rev-vdW-DF2 gives the reaction CHCHCCHCHCC* → CHCHCCHCH* + C2* on Al-terminated NiAl(100) (remark: not checked against measurements) a reaction energy (each species adsorbed separately) of -0.25 eV.
r2SCAN+rVV10//rev-vdW-DF2 gives the reaction CpH* → (Cp)* + H* on Al/Cu-terminated θ-CuAl2(101) (remark: not checked against measurements) a reaction energy (each species adsorbed separately) of -0.47 eV.
optB88-vdW//rev-vdW-DF2 gives N2H4(ads) → 2 NH2(ads) on Ir(111) with 7.8 preadsorbed F atoms per nm² (1.03 nm² surface supercell) (remark: not checked against measurements) a reaction energy (each species adsorbed separately) of -0.09 eV.
rev-vdW-DF2 predicts that HCOOH* → HCO* + OH* on CO-precovered Mo(110) (10.7 CO/nm²) (1.12 nm² surface supercell) (remark: not checked against measurements) has a reaction energy (each species adsorbed separately) of -0.99 eV.
rev-vdW-DF2 predicts that the reaction H2* → 2 H* on Ni-terminated δ-Ni2Si(100) (axes b < a < c) precovered with 5.7 Cl per nm² (1.05 nm² surface supercell) (remark: not checked against measurements) has a reaction energy (each species adsorbed separately) of -0.01 eV.
rev-vdW-DF2 gives the reaction SiH3SiH* → SiH3* + SiH* on Mo/Si-terminated tetragonal MoSi2(110) (remark: not checked against measurements) a reaction energy (each species adsorbed separately) of 0.13 eV.
RPBE//rev-vdW-DF2 predicts that the dissociation step *CCO → *CO + *C on the (100) facet of Rh (remark: not checked against measurements) has a reaction energy (each species adsorbed separately) of -0.99 eV.
rev-vdW-DF2//r2SCAN+rVV10 gives the etch step (*O)3SiF + HCl(g) + NH3(g) → (*O)2SiClF + *OH + NH3(g) (HCl breaking the Si-O back bond, with NH3 as the proton's relay) on α-cristobalite SiO2 cut along the (101) plane and hydroxylated to 4.9 Q³ Si–OH groups per nm² (1.63 nm² supercell) (remark: not checked against measurements) a reaction energy (from the separated reactants to the separated products) of 0.72 eV and a reaction energy (from the separated reactants to the separated products, at the best site found) of 0.11 eV.
r2SCAN+rVV10//rev-vdW-DF2 predicts that *Mo(NH2)(CO)5 → *Mo(NH2)(CO)4 + *CO on β-Mo2N(001) (Mo/N-terminated) (remark: this method puts whole depositions too far uphill; a ligand is bound by another atom than usual) has a reaction energy (each species adsorbed separately) of -1.90 eV.
ωB97M-V//r2SCAN+rVV10 predicts that the ligand transfer F* + Zn(CH3)2 → CH3* + ZnF(CH3), which hands CH3 to a top Ga atom (originally bonded to 3 F and 2 O) on fluorinated β-Ga2O3 (010) surface with an F coverage of 11.6 nm⁻² (surface unit cell of 1.37 nm²) (remark: not checked against measurements; the product has a lower form; the surface is metastable, as it has a lower form) has a reaction energy (from the separated reactants to the separated products) of 0.58 eV and a desorption energy of the gaseous product of 2.31 eV.
r2SCAN+rVV10 predicts that the reaction AlMe2* → AlMe* + Me* (further dissociation; following AlMe3 → AlMe2* + Me*; the grafted Al is bonded to three Pt of the surface) on bare Pt(111) surface (surface cell area 1.07 nm²) (remark: not checked against measurements; a ligand had already left the adsorbed group, unlike in the equation; its electronic state is in doubt; the initial surface has a lower form; the starting fragment isn't quite the equation's; the starting surface has a lower form) has a reaction energy of 0.65 eV and a reaction energy (to the product, at the best site found) of 0.18 eV.
RPBE//r2SCAN+rVV10 gives the etch step (*N)3SiF + HF(g) + NH3(g) → (*N)2SiF2 + *NH + NH3(g) (HF breaking the Si-N back bond, with NH3 as the proton's relay) on Si3N4 (amorphous, surface F: 4.3 nm⁻², surface NH: 4.3 nm⁻²) (Si center, neighbors before reaction F (1.58 Å), N (1.73 Å), N (1.77 Å) and N (1.80 Å), scission of the 1.80 Å bond, 1.16 nm² cell) (remark: not checked against measurements; its edge-sharing tetrahedra may be unusually reactive; one patch of a glass that a learned potential made; one site of one small amorphous model; the surface is metastable, as it has a lower form) a reaction energy (from the separated reactants to the separated products) of -1.57 eV, a reaction energy (from the separated reactants to the adsorbed products, before desorption) of -1.74 eV and a desorption energy of the gaseous product of 0.18 eV.